Simulation summary

According to r2SCAN+U, ordered Na₁.₅Li₁.₅VF₆ [R3̄c] has an incompressibility of 48 GPa. At the r²SCAN level, HfNbZn [Amm2] shows an incompressibility of 130 GPa.